Task: estimate the r2SCAN+D3(BJ) result for ClNaO2 (C2/c) (under uniaxial strain of +1% in the [001] direction).
Answer: static relative permittivity 4.4

Task: estimate the r2SCAN+SOC result for Be2Cd2SeTe3 (Amm2).
Answer: volume 26.9 Å³ per atom

Q: What does LDA give for Mn3O4Zn (P-43m) (remark: not the ground state)?
A: The density of states N(E) averaged over approximately EF ± 0.4 eV is 0.388 states/eV per atom, the spin polarisation in the vicinity of the Fermi level is 7.32 %, the largest atomic spin magnetic moment is 4.315 μ_B and the enthalpy of mixing ΔH_mix from the F-43m end members ZnO and MnO is 34.37 meV/atom.

Task: estimate the TASK result for CuAl2AsTe2 (I-4m2).
Answer: hole effective mass (harmonic mean over directions) 0.412 m₀

Q: What does MACE-MPA-0 (machine-learned potential) give for La2NO3Pd2 (Fmmm)?
A: The volume is 14.4 Å³ per atom.

Q: What does HSE06 give for Na5InO4 (P2/m)?
A: The calculated lowest direct bandgap is 3.006 eV.

Q: What does GGA-PBEsol give for Cd3As2O8 (P-1) (on the lattice of Cu3As2O8) (remark: without LO-TO splitting)?
A: The highest-frequency Γ mode without LO–TO splitting is 945 1/cm.

Q: What does GGA-PBEsol give for CsO2Y (P6_3/mmc) (remark: without LO-TO splitting)?
A: The highest-frequency Γ mode without LO–TO splitting is 490 1/cm.